Calculated properties

## YPTe (Pnma)
r²SCAN results
energy above the convex hull: 67 meV/atom
crystal binding energy relative to isolated atoms: 4.56 eV/atom
density ρ: 5.50 g/cm³
formation enthalpy with spin-orbit coupling: -1.298 eV/atom